Calculated properties

Within PBE+D3, tetragonal K2Si2O5 (potassium disilicate) (I4_1/a) is found to have a m_e* of 0.51 m0.

Within GGA-PBEsol, rhombohedral AlIn6P5As2 (R3m) (+3% biaxial strain in the (0001) plane) (remark: doubtful: the gap is so narrow that the bands may be inverted) is found to have a m_e* of 0.03 m0.

Within PBE+D3(BJ), trigonal Mo4SSe5Te2 (P3m1) is found to have a m_e* of 0.62 m0.

Within PBE+D3, tetragonal ZnSnO2 (P4mm) is found to have a m_e* of 0.43 m0.

Ta2Nb4O15 (Cm) was studied in rSCAN (remark: doubtful), where its m_e* equals 1.31 m0.

Within GGA-PBE, NaAgH2O2 (P21212) (+2% uniaxial strain along [100]) is found to have a m_e* of 1.63 m0.

monoclinic KCsGe2Br6 (Pm) (on the lattice of CsRbGe2Br6) was studied in DFT-LDA, where its m_e* equals 0.59 m0.

orthorhombic RbNa3F4 (Imma) (Imma order with 50% unlike pairs) was studied in MS2, where its m_e* equals 0.56 m0.

Within GGA-PBE, monoclinic Al3ScO6 (Pm) is found to have a m_e* of 0.54 m0.

Within r²SCAN+D3(BJ), trigonal Ga4Se3S (P3m1) (-3% biaxial strain in the (0001) plane) is found to have a m_e* of 0.52 m0.

beta-TaNO (+0.75% uniaxial strain along [100]) was studied in DFT-LDA, where its m_e* equals 0.82 m0.

Within PBE+D3(BJ), rhombohedral InGaZnO4 (IGZO) (R3m) is found to have a m_e* of 0.19 m0. As measured, InGaZnO4 (amorphous) has an electron mass of 0.34 m_e.